| crystal | case | functional | remark | log10 of the rate constant (s⁻¹) for reaction from the adsorbed state at 300 °C | log10 of the rate constant (s⁻¹) for reaction from the adsorbed state at 400 °C |
|---|---|---|---|---|---|
| (101) face of α-cristobalite (SiO<sub>2</sub>) bearing 4.9 single silanols (≡Si–OH) per square nanometre | reaction O-H* + POCl3 → O-POCl2* + HCl (first ligand exchange), calculated in a cell of 1.63 square nanometers | transition-state theory on HSE06-D3(BJ)//r2SCAN+rVV10 | r2SCAN+rVV10 missed its lab check on barriers | -2.1 | -0.1 |